{"compound": "alpha-Al₂O₃", "space_group": "R-3c", "system": "Ca–F complex (CaAl–FO), charge -1, spin 1/2, about C1 symmetry, nucleus: Al with 5 O at 1.81 to 2.04 Å, 2.72 Å from the atom with the most spin", "method": "PBEsol on HSE06 geometries", "remark": "this charge is never the stable one; the isotropic part lacks core polarization", "a_iso(²⁷Al) [MHz]": 154, "axial part b of the aluminum-27 hyperfine interaction (A∥ = A_iso + 2b) [MHz]": 7.82}